Task: estimate the HSE06 result for Hf0.5Zr0.5O2 (polar orthorhombic Pca2₁) doped with Li on 6.25% of the cation sublattice and charge-balanced by vacancies on 4.69% of O sites (no applied stress, random alloy modelled by one Hf15Zr15Li2O61 SQS, single-domain, axis convention: 1 the longest axis, 3 parallel to P on the fluorite-referenced branch) (remark: not checked against measurements; the polar phase is strongly distorted).
Answer: piezoelectric coefficient e31 0.71 C m⁻², piezoelectric coefficient e32 -1.14 C m⁻², piezoelectric coefficient e15 0.14 C m⁻² and piezoelectric coefficient e24 0.75 C m⁻²

Task: estimate the HSE06 on r2SCAN geometries result for an In atom (neighbours O at 2.09, 2.15, 2.18, 2.23 and 2.55 Å; H at 1.82 Å; nearest metal Zn at 2.80 Å; 1.82 Å from the defect) at an O vacancy with one H 3.4 Å away (charge -1; as H on metal; the missing O was bonded to 3 In and 1 Zn; the metals nearest to the vacant site are Zn at 1.6 Å, In at 1.9 Å, In at 1.9 Å, In at 2.8 Å and In at 3.4 Å) in amorphous In-Zn oxide (In:Zn = 1:1) (remark: such values missed their lab check, which had only other elements; a learned potential made the glass; it may ionize in a larger cell; metals trap two of the electrons, and in HSE06 such forms are almost never as stable as charge +1).
Answer: ¹¹⁵In NQCC (C_Q) -232 MHz and electric-field-gradient (EFG) asymmetry η 0.63

Q: What does r2SCAN+rVV10 give for the reaction Si-H* + InCl3 → Si-InCl2* + HCl (ligand exchange on a hydrogen-ended surface) on H-saturated Si(100)-2×1 (two H per dimer, one on each Si) (lateral cell size 1.18 nm²) (remark: not checked against measurements)?
A: The reactant adsorption energy (negative if bound) is -0.74 eV.

Q: What does r2SCAN on HSE06 geometries give for Ge on Al's site next to Si on Al's site in α-Al2O3 in R-3c (charge -1, spin 1/2, about C3 symmetry, nucleus: O with 4 Al at 1.87 to 1.99 Å, 2.81 Å from the atom with the most spin, mean of 3 alike) (remark: this charge is never the stable one; in a test radical the isotropic part was over 25% off the all-electron value)?
A: The isotropic ¹⁷O HFCC is -58.0 MHz and the A_dip(¹⁷O) (A∥ = A_iso + 2A_dip) is -6.05 MHz.

Task: estimate the RPBE result for N diffusion along the coincidence interface of Rh(111) with Ta-terminated WC-type TaN(0001) (periodic interface cell with 16:13 surface cells, 13.9° between the lattices, TaN strain 1.5% × 1.5%) (remark: the same calculation in r2SCAN missed its lab check; an idealized interface).
Answer: substitutional N energy relative to the most stable N site there 1.09 eV and relative stability of the N interstitial (energy above the lowest-energy N state there) 0.00 eV

Task: estimate the r2SCAN result for an H atom (neighbours Ga at 1.63 Å (which has 4 O), Zn at 1.72 Å (4 O); nearest O at 2.42 and 2.45 Å) at an O vacancy holding two H (charge 0; as two H on metals; the missing O was bonded to 2 In, 1 Ga and 1 Zn; nearest metals Zn at 2.1 Å, Ga at 2.1 Å, In at 2.2 Å, In at 2.3 Å and In at 3.4 Å) in amorphous indium gallium zinc oxide with an atomic ratio of In:Ga:Zn = 5:1:3 (remark: such values missed their lab check, which had only other elements; a learned potential made the glass).
Answer: NQCC C_Q for ²H 0.075 MHz and electric-field-gradient (EFG) asymmetry η 0.27

Task: estimate the HSE06 on r2SCAN geometries result for an O atom (neighbours Ga at 1.82 Å (which has 4 O), Ga at 1.93 Å (5 O), In at 2.22 Å (2 O); 3.57 Å from the defect) at an O vacancy holding one H (charge -1; as H on metal; the missing O was bonded to 1 In and 2 Ga; nearest metals Ga at 1.8 Å, Ga at 2.0 Å, In at 2.5 Å, Zn at 3.3 Å and Ga at 3.4 Å) in amorphous indium gallium zinc oxide with an atomic ratio of In:Ga:Zn = 1:4:1 (remark: such values missed their lab check; a learned potential made the glass; it may ionize in a larger cell; metals trap two of the electrons, and in HSE06 such forms are almost never as stable as charge +1).
Answer: electric quadrupole coupling constant C_Q of the O-17 nucleus 5.18 MHz and electric-field-gradient (EFG) asymmetry η 0.66

Q: What does a mean-field microkinetic model on optB88-vdW//rev-vdW-DF2 (worse than guessing on published processes) give for thermal ALD of Ru on Ru(0001) from Ru(CO)5, then CH3CH2I, then H2 (doses: 10 Pa for 2 s then 100 Pa for 10 s then 100 Pa for 10 s, with 5 s purges) (remark: this model missed its lab check; the model has no sink for the precursor's carbon, so any that stays limits growth; unlimited, CVD-like growth from an endless supply of gas, with solid C favoured)?
A: The net Ru gain per ALD cycle at a substrate temperature of 100 °C is 5.5 atoms/nm².

Task: estimate the r2SCAN result for a pair of substitutional titanium (replacing aluminum) and interstitial oxygen atoms in ruthenium monoaluminide in Pm-3m, #221 (CsCl-type, 108 sites, 3.43 Å separation, no host atom shared as a neighbour, O surrounded by 2 Al and 2 Ru).
Answer: V_rel(pair) − ΣV_rel(isolated defects) 0.0 Å^3, largest displacement among the host lattice atoms 0.33 Å, net Bader charge of titanium 1.46 e, shortest Ti-Ru interatomic distance 2.56 Å, displacement of Ti from the ideal lattice site 0.07 Å and net Bader charge of oxygen -1.42 e

Task: estimate the rev-vdW-DF2 result for adsorbed SiH2I2 on NiSi(111) (mixed Ni/Si termination, PF3 precoverage 2.6 nm⁻²) (lateral cell area: 1.16 nm²) (remark: this method missed its lab check on clean surfaces; it may split as it lands).
Answer: adsorption energy ΔE_ads (exothermic negative) -0.46 eV

Task: estimate the rev-vdW-DF2 result for the reaction Co(Me-amd)2* → Co(CH3NC(CH2)NCH3)(Me-amd)* + H* on Si-terminated CoSi2(111) precovered with 2.7 N(CH3)2 per nm² (1.49 nm² cell, Me-amd: N,N'-dimethylacetamidinate) (remark: this method missed its lab check on clean surfaces' barriers; an adsorbed state may be short-lived).
Answer: transition-state energy relative to the adsorbed reactant 0.74 eV

Task: estimate the LAK on r2SCAN geometries result for an H that isn't a hydroxyl's at interstitial H (charge 0; with a neutral H atom or a hole on O) in amorphous Ga-Zn mixed oxide with a molar Ga-to-Zn ratio of 5:1 (remark: a learned potential made the glass; such forms are almost never the stable ones).
Answer: A_iso(¹H) (avg. of 6 sites) 1161 MHz, min a_iso(¹H) over 6 sites 1071 MHz, isotropic part of the ¹H hyperfine tensor (highest value among 6 sites) 1260 MHz and 1σ spread in A_iso(¹H) across 6 sites 63 MHz

Q: What does HSE06 give for Sn on Ba's site in rhombohedral BaTiO3 in R3m?
A: The shortest Sn–O bond length, q = +2 is 2.03 Å, the Sn off-site displacement, q = +2 is 0.90 Å, the shortest Sn–O bond length, q = 0 is 2.25 Å and the Sn off-site displacement, q = 0 is 0.49 Å.

Task: estimate the PBEsol result for S substituting for Al at the metastable form of the coincidence interface of IrAl(110) with O-terminated α-quartz SiO2(0001) (one solute atom per 1.27 nm², matched at 10:6 surface cells, rotated by 0°, SiO2 strained by 1.4% and -0.6%) (remark: not checked against measurements; an idealized interface, with no sites tried inside the SiO2; the partner has distorted; the clean interface may be only metastable; the solute relaxes over 1 Å off that site).
Answer: E_seg,min (from a substitutional site in bulk IrAl, negative if bound) -2.48 eV

Q: What does r2SCAN give for cleavage along the (10-11) plane of rhenium in P6_3/mmc, #194 (interlayer spacing 1.75 Å at the cleavage plane) (remark: in r2SCAN the structure is unstable, or nearly so, even before it's strained)?
A: The traction at a rigid opening displacement of 0.15 Å is 26.8 GPa, the traction at a rigid opening displacement of 0.3 Å is 41.8 GPa, the traction at a rigid opening displacement of 0.45 Å is 47.8 GPa, the traction at a rigid opening displacement of 0.54 Å is 48.6 GPa, the traction at a rigid opening displacement of 0.6 Å is 48.3 GPa and the traction at a rigid opening displacement of 0.8 Å is 45.1 GPa.

Q: What does RPBE on rescaled r2SCAN geometries give for Cl at a vacancy trap on the Nb sublattice of columbium carbide in Fm-3m, #225 (V_Nb-trapped Cl, 5 Nb/9 C coordination, host C relaxed away from lattice sites, V_Nb formation counted, Cl delivered by HCl with H2 evolved, pure Nb reference) (remark: not checked against measurements; the defect's cell may have distorted, which slightly raises its energy)?
A: The solution energy without ZPE correction is 7.21 eV and the impurity solution energy after r2SCAN zero-point correction is 7.22 eV.